Simulation summary

Crystal, Space group, System, Theory, Remark, ΔE_f [eV]
Mg3ZrIr4, Im-3m, "neutral Zr vacancy, 32-atom cell, from the pure elements", HSE06, doubtful: it includes the strain energy of another functional's geometry, 6.05
Ta2WV3C6, C2/m, "neutral Ta vacancy, 24-atom cell, from the pure elements", r2SCAN, -, 4.05
In3Al4As4Sb3, P1, "neutral Sb-on-In antisite (next to 4 Sb), 42-atom cell, from the pure elements", vdW-DF3-opt1, doubtful: it includes the strain energy of another functional's geometry, 1.30
Ca2NH (dicalcium nitride hydride), Fd-3m, "neutral vacancy on the Ca sublattice, pure-element reservoirs, 32-atom supercell", SevenNet-0+D3(BJ) (machine-learned potential), -, 4.79
SrMg2In9, P4/mmm, "neutral Sr antisite on the In site (site 3 of 4), pure-element reservoirs, 24-atom supercell", HSE06, doubtful: it includes the strain energy of another functional's geometry, -0.39
Li2CoGeS4, Pc, "neutral S interstitial, pure-element reservoirs, 32-atom supercell", WC, doubtful: it includes the strain energy of another functional's geometry, 0.99
Cu6Zn6In, C2/m, "neutral Cu vacancy (site 2 of 2), 26-atom cell, from the pure elements", r2SCAN, -, 0.95
Fe4Co4Ni5, I4/m, "neutral vacancy on the Co sublattice, pure-element reservoirs, 26-atom supercell", HSE06, doubtful: it includes the strain energy of another functional's geometry, 1.53
SnHfNb2S8, P2/m, "neutral Nb vacancy (site 1 of 2), 24-atom cell, from the pure elements", MS-B86bl, doubtful: it includes the strain energy of another functional's geometry, 4.22
PtNb2Se6, C2/m, "neutral vacancy on the Se sublattice (site 3 of 3), pure-element reservoirs, 27-atom supercell", HSE06+D3(BJ), doubtful: it includes the strain energy of another functional's geometry, 2.42
In5Al2Sb7, Imm2, "neutral Sb vacancy (site 2 of 4), 28-atom cell, from the pure elements", LDA, doubtful: it includes the strain energy of another functional's geometry, 3.18
CaO4Cl2, -, "neutral Cl vacancy in a sheet, 28-atom cell, from the pure elements", HSE06, doubtful: it includes the strain energy of another functional's geometry, 0.71